{"compound": "hydroxylated β-Ga2O3(010), with 5.8 terminal OH and 5.8 bridging OH per nm²", "system": "reaction O-H* + O-GaMe2* → (O)2GaMe* + CH4 (later ligand exchange; following O-H* + GaMe3 → O-GaMe2* + CH4; the grafted Ga is bonded to one O and one OH of the surface), 1.37 nm² cell", "method": "r2SCAN+rVV10", "d(H–C) at the TS (bond formed) [Å]": 1.36, "d(Ga–O) at the TS (bond formed) [Å]": 2.08, "transition-state interatomic distance of the O–H bond broken in the reaction [Å]": 1.27, "transition-state interatomic distance of the Ga–C bond broken in the reaction [Å]": 2.22, "lower bound on the magnitude of the imaginary frequency at the transition state [cm⁻¹]": 1048}
{"compound": "otherwise hydrogen-terminated 4H-SiC(0001) surface with steps one bilayer high", "system": "reaction C2H5* → H* + C2H4(g) (β-hydride elimination; the group's β H atom goes to the C atom that bore the alkyl) at two neighbouring atoms of a step's edge (C-C2H5 and C-H), A = 2.62 nm² per surface cell", "method": "r2SCAN+rVV10", "d(H–C) at the TS (bond formed) [Å]": 2.20, "transition-state interatomic distance of the C–H bond broken in the reaction [Å]": 1.30, "C-C distance at the transition state (a bond that the reaction breaks, shorter of two) [Å]": 2.56, "C-C distance at the transition state (a bond that the reaction breaks, longer of two) [Å]": 3.41, "lower bound on the magnitude of the imaginary frequency at the transition state [cm⁻¹]": 1154}